formula & case & functional & remark & result \\
\hline
a-Si:H with 10 at.% H (H$_{12}$Si$_{108}$ model) & one Xe atom, at one cell's lowest site, centred 2.47 Å from the nearest atom of the undisturbed glass, closest contact Xe to H 2.77 Å, at rest & r²SCAN+rVV10 & a learned potential made the glass & harmonic vibrational frequency of the guest's highest mode with the glass atoms frozen 80 cm⁻¹; 2nd highest harmonic frequency from the guest-only partial Hessian 60 cm⁻¹; 3rd highest harmonic frequency of the guest (host atoms fixed) 40 cm⁻¹ \\
glassy CaMgSi$_2$O$_6$ & one triplet O2 molecule, at one cell's bottleneck, in a ring of 2 Ca, 4 Si and 6 O atoms, centred 1.47 Å from the nearest atom of the undisturbed glass, closest contact O to O 2.34 Å, at the transition state & r²SCAN+rVV10 & a learned potential made the glass; bonds of the glass change; the search can miss sites where the gas takes an electron or reacts & harmonic vibrational frequency of the guest's highest mode with the glass atoms frozen 1480 cm⁻¹; 2nd highest harmonic frequency from the guest-only partial Hessian 300 cm⁻¹; 3rd highest harmonic frequency of the guest (host atoms fixed) 290 cm⁻¹; harmonic vibrational frequency of the guest's 4th highest mode with the glass atoms frozen 160 cm⁻¹; harmonic vibrational frequency of the guest's 5th highest mode with the glass atoms frozen 100 cm⁻¹ \\
glassy GeSe & one H2O molecule, at one cell's bottleneck, centred 1.98 Å from the nearest atom of the undisturbed glass, closest contact H to Se 2.06 Å, at the transition state & r²SCAN+rVV10 & a learned potential made the glass; a lower path may be missing & harmonic vibrational frequency of the guest's 7th highest mode with the glass atoms frozen 310 cm⁻¹; harmonic vibrational frequency of the guest's 8th highest mode with the glass atoms frozen 190 cm⁻¹ \\
glassy Ta$_3$N$_5$ & one triplet O2 molecule, at one cell's lowest site, centred 2.54 Å from the nearest atom of the undisturbed glass, closest contact O to Ta 2.36 Å, at rest & r²SCAN+rVV10 & a learned potential made the glass; bonds of the glass change; the search can miss sites where the gas takes an electron or reacts; for the intact gas, which may also react with the glass; the gas is partly an ion, which semilocal DFT favours; some of the gas's spin passes to the glass & harmonic vibrational frequency of the guest's highest mode with the glass atoms frozen 1350 cm⁻¹; 2nd highest harmonic frequency from the guest-only partial Hessian 340 cm⁻¹; 3rd highest harmonic frequency of the guest (host atoms fixed) 240 cm⁻¹; harmonic vibrational frequency of the guest's 4th highest mode with the glass atoms frozen 220 cm⁻¹; harmonic vibrational frequency of the guest's 5th highest mode with the glass atoms frozen 190 cm⁻¹; harmonic vibrational frequency of the guest's 6th highest mode with the glass atoms frozen 130 cm⁻¹ \\
silicon-rich hydrogenated amorphous silicon nitride (SiN:H) with 13% H (modelled as Si52N56H16) & one H2 molecule, at one cell's bottleneck, in a ring of 9 Si and 5 N atoms, centred 1.3 Å from the nearest atom of the undisturbed glass, closest contact H to H 1.91 Å, at the transition state & r²SCAN+rVV10 & the glass is a bond-switching model & harmonic vibrational frequency of the guest's highest mode with the glass atoms frozen 4300 cm⁻¹; 2nd highest harmonic frequency from the guest-only partial Hessian 880 cm⁻¹; 3rd highest harmonic frequency of the guest (host atoms fixed) 700 cm⁻¹; harmonic vibrational frequency of the guest's 4th highest mode with the glass atoms frozen 480 cm⁻¹; harmonic vibrational frequency of the guest's 5th highest mode with the glass atoms frozen 430 cm⁻¹ \\
glassy Sc$_2$O$_3$ & one Kr atom, at one cell's lowest site, centred 0.6 Å from the nearest atom of the undisturbed glass, closest contact Kr to Sc 2.86 Å, at rest & r²SCAN+rVV10 & a learned potential made the glass; bonds of the glass change & harmonic vibrational frequency of the guest's highest mode with the glass atoms frozen 140 cm⁻¹; 2nd highest harmonic frequency from the guest-only partial Hessian 100 cm⁻¹; 3rd highest harmonic frequency of the guest (host atoms fixed) 90 cm⁻¹ \\
amorphous MgSiO3 & one triplet O2 molecule, at one cell's lowest site, centred 2.33 Å from the nearest atom of the undisturbed glass, closest contact O to O 2.63 Å, at rest & r²SCAN+rVV10 & a learned potential made the glass; the search can miss sites where the gas takes an electron or reacts & harmonic vibrational frequency of the guest's highest mode with the glass atoms frozen 1620 cm⁻¹; 2nd highest harmonic frequency from the guest-only partial Hessian 220 cm⁻¹; 3rd highest harmonic frequency of the guest (host atoms fixed) 220 cm⁻¹; harmonic vibrational frequency of the guest's 4th highest mode with the glass atoms frozen 180 cm⁻¹; harmonic vibrational frequency of the guest's 5th highest mode with the glass atoms frozen 110 cm⁻¹; harmonic vibrational frequency of the guest's 6th highest mode with the glass atoms frozen 80 cm⁻¹ \\
Si$_{44}$O$_{66}$ model of amorphous SiOₓ with x = 1.5 & one He atom, at one cell's lowest site, centred 2.85 Å from the nearest atom of the undisturbed glass, closest contact He to O 2.87 Å, at rest & r²SCAN+rVV10 & the glass is a bond-switching model & harmonic vibrational frequency of the guest's highest mode with the glass atoms frozen 160 cm⁻¹; 2nd highest harmonic frequency from the guest-only partial Hessian 100 cm⁻¹; 3rd highest harmonic frequency of the guest (host atoms fixed) 70 cm⁻¹ \\
glassy HfAl$_2$O$_5$ & one Kr atom, at one cell's lowest site, centred 0.72 Å from the nearest atom of the undisturbed glass, closest contact Kr to O 2.63 Å, at rest & r²SCAN+rVV10 & a learned potential made the glass; bonds of the glass change; counted from a lower form of the glass & harmonic vibrational frequency of the guest's highest mode with the glass atoms frozen 190 cm⁻¹; 2nd highest harmonic frequency from the guest-only partial Hessian 150 cm⁻¹; 3rd highest harmonic frequency of the guest (host atoms fixed) 130 cm⁻¹ \\
glassy As$_2$Se$_3$ & one NH3 molecule, at one cell's bottleneck, centred 2.09 Å from the nearest atom of the undisturbed glass, closest contact N to As 2.48 Å, at the transition state & r²SCAN+rVV10 & a learned potential made the glass; a lower path may be missing & harmonic vibrational frequency of the guest's highest mode with the glass atoms frozen 3550 cm⁻¹; 2nd highest harmonic frequency from the guest-only partial Hessian 3530 cm⁻¹; 3rd highest harmonic frequency of the guest (host atoms fixed) 3400 cm⁻¹; harmonic vibrational frequency of the guest's 4th highest mode with the glass atoms frozen 1600 cm⁻¹; harmonic vibrational frequency of the guest's 5th highest mode with the glass atoms frozen 1580 cm⁻¹; harmonic vibrational frequency of the guest's 6th highest mode with the glass atoms frozen 1090 cm⁻¹ \\